DFT results

crystal & symmetry & case & method & remark & surface energy γ [J/m2] \\
\hline
(100)-oriented tetragonal BiNiO$_{4}$ surface & I4$_{1}$md & - & r2SCAN+U+rVV10 & - & 0.9 \\
PtBi2 & P31m & (0001) surface & rev-vdW-DF2 & - & 0.3 \\
ScZn8Si7Sb16 & I-4 & (103) surface & r2SCAN meta-GGA & - & 0.6 \\
(10$\bar{1}$)-oriented triclinic Ba$_{8}$Sr$_{7}$WO$_{4}$(O$_{2}$)$_{14}$ surface & P1 & - & r2SCAN meta-GGA & perhaps lowered by a distortion & 0.6 \\
(010)-oriented orthorhombic Zr$_{2}$CoCuGe$_{2}$ surface & Pmc2$_{1}$ & - & r2SCAN+rVV10 & - & 2.4 \\
Th2Mg3Cd & P63/mmc & (10-10) surface & r2SCAN+rVV10 & - & 1.2 \\
(102)-oriented tetragonal FeNi$_{3}$Be$_{2}$ surface & P4/mmm & - & r2SCAN meta-GGA & - & 2.6 \\
(201)-oriented orthorhombic Ba$_{3}$PdSb$_{2}$ surface & Pnma & - & r2SCAN+rVV10 & may be polar & 0.7 \\